- one adsorbed Sn atom on an Ru(10-10) substrate: GGA-PBEsol (remark: the same calculation in r2SCAN+rVV10 missed its lab check on metal adatoms) Ead, free-atom reference (negative for exothermic adsorption) -5.475 eV
- F/a-HfO2 at 6.7 F atoms nm⁻², C atom (bonded to H and 3 F) of intact adsorbed CHF3, θ = 0.84 nm⁻²: PBEsol ΔSCF on r2SCAN+rVV10 geometries (remark: its lab check passed, but had no case like this; one small patch, and a learned potential made the glass; the surface is metastable, as it has a lower form; less sure, as electrons probably drifted into a level that the hole pulls down) C 1s core ionization energy (relative to the vacuum level of the surface with no adsorbate, calibrated using one experimental peak) 298.19 eV
- excess chlorine atom in a-Ta4N, in one cell, at the most stable site, with nearby atoms Ta 2.42, Ta 2.48, Ta 2.48, Ta 2.49, Ta 2.63, N 2.70, Ta 2.74 Å away: r²SCAN (remark: a most stable site has a host atom moved to another place, and a lower one may have been missed; a learned potential made the glass) partial charge on chlorine from Bader analysis -0.97 e, estimated partial volume per Cl atom 13.2 Å^3, largest displacement of any host atom (here N) 2.95 Å
- Nb_Ge-doped rutile-type GeO2 (P42/mnm) at 6.25% Ge-site occupancy (2.2×10^21 cm^-3), non-SOC calculation, ordered array of neutral impurities, host at its undoped r2SCAN lattice constants: TASK on r2SCAN geometries (remark: not checked against measurements) mean position of the majority-spin Nb d resonance in the conduction band with respect to the valence band top 4.45 eV, Ed,min − EV for the majority-spin Nb d level in the conduction band 4.21 eV, top of the Nb d level in the majority-spin channel of the conduction band above the valence band maximum 4.62 eV, occupation of the Nb d level in the conduction band in the majority-spin channel 0.0 %, Nb weight of the majority-spin Nb d level in the conduction band 76 %
- single Pt adatom on 1.5% biaxially tensile-strained Ta(110): transition-state theory on PBEsol with r2SCAN+rVV10's prefactor (remark: not checked against measurements) single-path hopping rate in the most favourable direction at 25 °C 1.8 s⁻¹, single-path hopping rate in the most favourable direction at 100 °C 420 s⁻¹, single-path hopping rate in the most favourable direction at 250 °C 210000 s⁻¹, single-path hopping rate in the most favourable direction at 400 °C 6.4e+06 s⁻¹
- m-ZrO2, Nb_{Zr}–F_{O} complex, charge +1, spin 1/2, on the O site with 3 Zr at a mean 2.09 Å, about C1 symmetry, nucleus: O with 1 Nb at 2.14 Å and 3 Zr at 2.16 to 2.28 Å, 2.14 Å from the atom with the most spin: HSE isotropic part of the ¹⁷O hyperfine tensor 0.00 MHz, electron–nuclear dipolar coupling constant T for ¹⁷O (A∥ = A_iso + 2T) -4.37 MHz, ¹⁷O quadrupolar coupling constant CQ -0.96 MHz, electric field gradient asymmetry parameter 0.24, Voronoi spin population of the atom 0.032 electrons, p-projected spin magnetization within the atom's PAW sphere 0.009 electrons
- clean (10-10)-oriented AlN surface, reaction PH3(g) → PH2* + H* (dissociative adsorption; PH2 goes to the Al atom and H to the N atom) at two bonded surface atoms (bare Al and bare N), in-plane supercell area of 1.23 nm²: r2SCAN+rVV10 (remark: its k-points omit Γ, so the gap may be too wide) theoretical gap between the highest occupied and lowest unoccupied levels of the unreacted thin slab (surface states included) 3.42 eV, theoretical electronic gap of the thin slab model with its surface states in the TS structure 3.12 eV, theoretical HOMO–LUMO gap of the thin slab with adsorbed reaction products (including surface states) 3.07 eV
- amorphous GaZnO_x (Ga/Zn = 5/1), Ga atom (bonded to 4 O; 3.37 Å from the defect) at an O vacancy (charge 0; the missing O was bonded to 3 Ga; nearest metals Ga at 1.5 Å, Ga at 1.7 Å, Ga at 2.4 Å, Ga at 3.1 Å and Ga at 3.4 Å): HSE06 on r2SCAN geometries (remark: such values missed their lab check; a learned potential made the glass) nuclear quadrupole coupling constant C_Q of ⁷¹Ga -14.9 MHz
- rutile TiO2 in P4_2/mnm, Ga_{Ti}, spin magnetic moments of 1 and 0 μB in charge states 0 and -1, respectively: HSE (remark: depends on the cell's size; the host also self-traps holes; from an extrapolated curve; such barriers missed their lab check, and real ones can be far lower) classical hole capture barrier at charge -1 from the configuration coordinate diagram 0.19 eV, Marcus hole-capture barrier, q = -1 0.19 eV
- α-Al2O3 in R-3c, O_{i}–Y_{Al} complex, ground-state configuration in each charge state: r²SCAN (remark: not checked against measurements) relaxation volume ΔV_rel of the 0 charge state 23.2 Å^3, formation energy sensitivity to equibiaxial tensile strain in the (001) plane for the defect with charge 0, ∂E_form/∂ε -695 meV/%, minimum ∂E_form/∂ε over orientations, uniaxial tension along [100] with lateral relaxation, charge state 0 -370 meV/%, highest slope of formation energy vs. tensile strain among defect orientations, uniaxial stress along [100], charge 0 -151 meV/%
- Sn-doped orthorhombic Pbcn Hf0.5Zr0.5O2 with 6.25% of cation sites doped, Hf15Zr15Sn2O64 SQS supercell, one configuration, matched to the polar phase's (001) plane at 0% biaxial strain, own lowest-energy orientation: GGA-PBEsol (remark: not checked against measurements) shortest pseudocubic lattice parameter 5.033 Å, middle pseudocubic lattice parameter 5.248 Å, longest cell edge in the pseudocubic setting 5.606 Å
- amorphous In-Ga-Zn oxide (In:Ga:Zn = 3:1:2), O atom (bonded to 2 Ga and 2 Zn; 3.37 Å from the defect) at an O vacancy (charge +2; the missing O was bonded to 2 In, 1 Ga and 1 Zn; nearest metals In at 1.9 Å, Ga at 2.0 Å, In at 2.6 Å, In at 2.9 Å and Zn at 3.2 Å): HSE06 on r2SCAN geometries (remark: such values missed their lab check; a learned potential made the glass; includes a lasting rearrangement of the glass) oxygen-17 quadrupolar coupling C_Q -3.32 MHz
- the reaction Ti(CH3CH(CH3)O)4* → Ti(CH3CH(CH3)O)3* + CH3CH(CH3)O* on Si-terminated C54-TiSi2(111) precovered with 2.8 CH3CH(CH3)O per nm², 1.82 nm² cell: harmonic transition-state theory on rev-vdW-DF2 (remark: this method missed its lab check on clean surfaces' barriers; the surface itself rearranges; the search may have missed a lower arrangement of the layer; may be too fast, as any rise to the separated fragments isn't counted) log10(kf/s⁻¹) at 200 °C -5.5, log10(kf/s⁻¹) at 300 °C -2.9, log10(kf/s⁻¹) at 400 °C -1.0, log10 γ (reaction probability per gas-phase collision with the surface, no blocking by the layer, 300 °C) -14.2
- α-cristobalite SiO2(101) with 4.9 single silanols per nm², etch step (*O)3Si(SH) + HF(g) + H2O(g) → (*O)2SiF(SH) + *OH + H2O(g) (HF breaking the Si-O back bond, with H2O as the proton's relay), 1.63 nm² cell: HSE06-D3(BJ)//r2SCAN+rVV10 with a CCSD(T) cluster correction (remark: r2SCAN+rVV10 missed its lab check on barriers) transition-state energy relative to the adsorbed products 0.27 eV
- wurtzite Al0.75Sc0.25N with Hf on 4.17% of the cation sites and C on 4.17% of the anion sites, 0 GPa, one Al34Sc12Hf2C2N46 quasirandom supercell, spatially uniform +P to −P switching through P6_3/mmc: HSE06 on r2SCAN+rVV10 geometries theoretical band-gap energy (at the transition state) 2.61 eV
- R3m InGaZnO4 with 11.1% of the Zn atoms replaced by Mn (1.4×10²¹ cm⁻³), layered Ga/Zn ordering, periodically repeated neutral impurities, r2SCAN lattice of the pure host crystal, spin-orbit coupling not included: LAK on r2SCAN geometries (remark: not checked against measurements; the valence band edge is ill-defined) theoretical Ē(lowest majority-spin Mn d gap level) − E_VBM 0.51 eV, theoretical bottom of the lowest majority-spin Mn d level in the gap (above the valence band edge) 0.49 eV, theoretical top of the lowest majority-spin Mn d level in the gap above the valence band edge 0.54 eV, filling of the lowest majority-spin Mn d level in the gap 100 %, share on Mn of the lowest majority-spin Mn d level in the gap 76 %
- N-site-doped GaN (P63mc, [Sn]/([Sn]+[N]) = 6.25%, N_Sn = 2.7×10²¹ cm⁻³), non-SOC calculation, ordered array of neutral impurities, host at its undoped r2SCAN lattice constants: HSE06 on r2SCAN geometries (remark: not checked against measurements) band velocity ratio to the undoped crystal, valence band, unfolded from the dopant superlattice, at the one-hole-per-dopant level 0.94, Bloch character retained by the unfolded valence band at the energy to which one hole per dopant would empty it 53 %, Sn contribution to the valence band at the one-hole-per-dopant level 0.2 %, pre-doping valence-band weight on the substituted host atom at the energy reached by one hole per dopant 4.8 %
- Si2H6 adsorbed on Ni/Si-terminated NiSi(111) precovered with 1.3 iPr-amd per nm², 1.54 nm² cell, iPr-amd: N,N'-diisopropylacetamidinate: optB88-vdW//rev-vdW-DF2 (remark: the same calculation in rev-vdW-DF2 missed its lab check on clean surfaces; an adsorbed state may be short-lived) Ead (negative = bound) -0.59 eV
- N on O's site with added F near the interface of amorphous Al2O3 on amorphous InGaZnO4, 2.5 Å into the amorphous InGaZnO4 from interface 1: HSE (remark: one site in one model; includes a wider rearrangement of the stack; an unsure charge correction; not checked against measurements) binding energy relative to interstitial F 6.3 Å into amorphous InGaZnO4, bound positive, Fermi level at the amorphous InGaZnO4 valence band edge 0.56 eV, binding energy (positive if bound) relative to interstitial F 6.3 Å into the amorphous InGaZnO4, Fermi level at mid-gap of amorphous InGaZnO4 0.56 eV, fluorine binding energy with respect to interstitial F 6.3 Å into amorphous InGaZnO4 (positive = bound), Fermi level at the conduction-band minimum of amorphous InGaZnO4 0.44 eV
- amorphous InGaO_x (In/Ga = 1/2), O atom (bonded to 3 In; 3.39 Å from the defect) at an O vacancy holding one H (charge +1; as H on metal; the missing O was bonded to 2 Ga; nearest metals Ga at 1.8 Å, Ga at 2.0 Å, Ga at 2.7 Å, In at 3.3 Å and In at 3.6 Å): r²SCAN (remark: not checked against measurements; a learned potential made the glass; without the cell's charged background, about 0.2 eV higher per unit of positive charge; with the core hole its sign may differ) O 1s binding energy shift without final-state effects, relative to the O average in the defect-free film -0.36 eV, initial-state contribution to the O 1s binding energy shift, referenced to the same atom with no defect present 0.07 eV
- bare, unpassivated (100) TiN, surface Ti atom (bonded to 5 N, and to Si of the adsorbate; 0.1 Å below the adsorbate-free surface's top heavy atom; one of 2 alike) beside the adsorbed product of the step Si2Cl6 → SiCl3* + SiCl3* (SiCl3 = trichlorosilyl), θ = 0.86 nm⁻²: r2SCAN on r2SCAN+rVV10 geometries (remark: the product may have lower forms) ground-state Bader charge of Ti 1.79 e, QTAIM charge of Ti in the presence of the core hole, including the hole's charge 1.41 e
- alpha-quartz GeO2 in P3121, Y on Ge's site, charge +1, spin 1, about C1 symmetry, nucleus: O with 1 Ge at 1.81 Å and 1 Y at 2.44 Å, 2.91 Å from the atom with the most spin: PBEsol on HSE06 geometries (remark: a lower, rearranged state exists; the ground state is unsure) isotropic part of the ¹⁷O hyperfine tensor -10.6 MHz, electron–nuclear dipolar coupling constant T for ¹⁷O (A∥ = A_iso + 2T) -47.6 MHz, ¹⁷O quadrupolar coupling constant CQ -8.27 MHz, Voronoi spin population of the atom 0.651 electrons
- a-In–Ga–Zn–O with cation ratio In:Ga:Zn = 5:1:3, In atom (bonded to 6 O at 2.10 to 2.40 Å), pristine, quenched model 5: r2SCAN with semicore states (remark: such values missed their lab check, which had only other elements; a learned potential made the glass) ¹¹⁵In nuclear quadrupole coupling constant (C_Q) -109 MHz
- amorphous InGaO_x (In/Ga = 2/1), O atom (bonded to 3 In and 1 Ga at 1.89 to 2.65 Å), pristine, quenched model 8: LAK on r2SCAN geometries (remark: such values missed their lab check; a learned potential made the glass) oxygen-17 quadrupolar coupling C_Q 4.47 MHz